Computed values

When vanadium (V, which isn't a vacancy) on Si's site in 3C-SiC in F-43m (3C polytype, charge 0, spin 1/2, about D2d symmetry, nucleus: C with 4 Si at 1.88 to 1.89 Å, 4.76 Å from the atom with the most spin, mean of 8 alike) is calculated with r2SCAN on HSE06 geometries (remark: in a test radical the isotropic part was over 25% off the all-electron value), the carbon-13 contact hyperfine coupling is 1.96 MHz and the dipolar part of the ¹³C hyperfine interaction, (A∥ − A_iso)/2 is 0.19 MHz.
When the breaking of the Si-O bond of SiF₃-OH with H₃PO₄ as the aqueous etchant (3 further explicit waters, etchant at 1 mol/L, associative path) is calculated with LC-ωPBE-D3(BJ)/SMD//B3LYP-D4 (remark: this method missed its lab check), the ΔG of the reactant complex vs. separated reactants (25 °C) is 14.5 kJ mol⁻¹, the Gibbs free energy of the first intermediate (adduct) relative to the separated reactants at 25 °C is 11.7 kJ mol⁻¹, the TS2 free energy referenced to the free reactants (H-transfer step, T = 25 °C) is 22.8 kJ mol⁻¹, the Gibbs free energy of the second intermediate (adduct) relative to the separated reactants at 25 °C is 19.9 kJ mol⁻¹ and the G(product complex) − G(separated reactants) at 25 °C is 45.9 kJ mol⁻¹.
When the aqueous conversion of [In(C6H4O2)3]³⁻ (distorted octahedral, singlet, ligand bound by 6 phenolic O) to [In(C6H4O2)2(C6H5O2)(OH)]³⁻ (octahedral, singlet, ligand bound by 5 phenolic O, protonated at phenolic O) (balanced by liquid water; ligand, in any protonation state: catecholate) is calculated with ωB97M-V/SMD//B3LYP-D4 with no outer waters (remark: not checked against measurements), the standard ΔG at 25 °C is 25.5 kJ mol⁻¹.
We ran RPBE//rev-vdW-DF2 on the reaction Ir(CH₂CHCH)* → Ir* + CH₂CHCH* on Si-terminated IrSi(011) (axes b < a < c) precovered with 15.3 Si per nm² (1.57 nm² cell) (remark: the surface itself rearranges; the layer is metastable; the barrier may be too low, as DFT didn't follow the whole path) and found that its coverage-induced shift of the transition-state energy from its clean-surface value, both relative to the gas phase is -2.29 eV.
We ran rev-vdW-DF2 on NF₃ adsorbed on the clean Cu(100) surface (coverage 0.99 per nm², intact) (remark: the same calculation in r2SCAN+rVV10 missed its lab check; at best metastable, as a reacted form is lower in r2SCAN+rVV10) and found that its energy of adsorption, negative when adsorption is favorable is -0.15 eV.
When an O atom (neighbours Ga at 1.83 Å (which has 4 O), Ga at 1.87 Å (4 O), Zn at 2.00 Å (4 O)) in amorphous gallium zinc oxide with an atomic Ga:Zn ratio of 2:1 (defect-free, quenched sample 5) is calculated with HSE06 ΔSCF on r2SCAN geometries (remark: not checked against measurements; a learned potential made the glass), the O 1s core-level shift (CLS) from the mean O binding energy in the pristine film is 0.17 eV.
When the reaction N-TaCl4* + NH2 → N-TaCl3(NH2)* + Cl (ligand's substitution by a radical; following N-H* + TaCl5 → N-TaCl4* + HCl; the grafted Ta is bonded to one N of the surface) on θ-TaN(0001) terminated by a full layer of NH at the sites of the next N layer (0.89 nm² cell) is calculated with transition-state theory on RPBE//r2SCAN+rVV10 (remark: not checked against measurements; its electronic state is in doubt; the products lie above the transition state), the log10 of the rate constant in s⁻¹ from the adsorbed state at 100 °C is 6.4, the log10 of the rate constant in s⁻¹ from the adsorbed state at 200 °C is 7.7, the log10 of the rate constant in s⁻¹ from the adsorbed state at 300 °C is 8.5 and the log10 of the rate constant in s⁻¹ from the adsorbed state at 400 °C is 9.1.
We ran r²SCAN on B_Mg–Sc_Mg in MgO in Fm-3m, no. 225 (charge +1, Cs symmetry, local vibrational mode: the 2nd highest of 3) (remark: its lab check passed, but had no case like this) and found that its harmonic vibrational frequency shift on substituting ¹⁰B for the defect's ¹¹B is 22.4 cm-1.